DFT results

Within PBE+D3(BJ), monoclinic MgCd₃Zn₂O₆ (Cm) (remark: doubtful: it includes the strain energy of another functional's geometry) is found to have a formation energy of -1.40 eV/atom.
InGa7Te3Se5 (P3m1) (+3.38% shear strain between [11-20] and [0001]) was studied in PBE+D3(BJ), where its mean distance to the nearest neighbour equals 2.530 Å, its shortest distance from In to its first shell of neighbours equals 2.618 Å and its longest distance from In to its first shell of neighbours equals 2.635 Å.
Within PET-OMAD-S+D3(BJ) (machine-learned potential), monoclinic ordered Cd₀.₅Hg₀.₅Cl₂ (C2/m) is found to have a lowest optical phonon at the zone centre (negative if imaginary) of 33.52 cm⁻¹.
Within vdW-DF-C09, Ba3AsSb (Pm-3m) is found to have a formation energy of -0.90 eV/atom.
Within PBE, kesterite Cu₂MnSnS₄ (remark: doubtful) is found to have a density of states within about 0.2 eV of the Fermi level of 0.069 states/eV per atom and a spin polarisation near the Fermi level of 1.48 %.
Within vdW-DF-C09, orthorhombic Pb₃ZrTi₂O₉ (Pmm2) (+3% biaxial strain in (010), no Poisson relaxation) is found to have a calculated band gap of 2.19 eV.
orthorhombic GaAl₂P₃ (Cmc2₁) (Cmc21-ordered, unlike-pair fraction 56%) was studied in GFN1-xTB (tight binding), where its volume equals 21.7 Å³/atom.
cubic BaF₂ (Fm3̄m) was studied in PBE, where its static dielectric constant equals 8.8. When it is measured, the static permittivity is 7.32 (292 K, 500 Hz to 100 GHz).
Within MACE-MPA-0 (machine-learned potential), TiGaSb (Fdd2) (+1.6% biaxial strain in the (010) plane) is found to have an energy relative to the unstrained cell of 4.202 meV/atom and a mean in-plane stress, positive in tension of 2.228 GPa.
Within MACE-MPA-0+D3(BJ) (machine-learned potential), cubic Ti₃AlN (Pm3̄m) (ε_[110] = +1.5%, uniaxial) is found to have a lowest optical phonon at the zone centre (negative if imaginary) of 192.6 cm⁻¹.
hexagonal WTaCo₆ (P6̄m2) was studied in PBE, where its magnetic moment equals 0.19 μB/atom.
trigonal LiAuCl₂ (P3m1) was studied in PET-OMat-S (machine-learned potential) (remark: without LO-TO splitting), where its highest zone-center phonon equals 334 cm-1.
Within MACE-MPA-0 (machine-learned potential), monoclinic HfTi₂IrSi₄ (Pm) ((001)-plane biaxial strain: -1.5%) is found to have an energy relative to the unstrained cell of 3.755 meV/atom and a mean in-plane stress, positive in tension of -2.683 GPa.
Within PBE+D3(BJ), hexagonal ReAsF (P6̄m2) (under an applied pressure of 0.5 GPa) is found to have a lattice constant a of 2.823 Å, a lattice constant c of 12.67 Å, a density of 10.64 g/cm³, a mean distance to the nearest neighbour of 2.481 Å, a shortest distance from F to its first shell of neighbours of 2.377 Å and a longest distance from F to its first shell of neighbours of 2.377 Å.
V3C2F (P-4m2) (+2.4% biaxial strain in the (001) plane) was studied in PBE, where its volume equals 10.7 Å³/atom.
Within rigid-ion Morse (force field), thortveitite (Sc2Si2O7) (C2/m) (+3% biaxial strain in the (001) plane) is found to have an energy relative to the unstrained cell of 13.95 meV/atom and a mean in-plane stress, positive in tension of 6.097 GPa.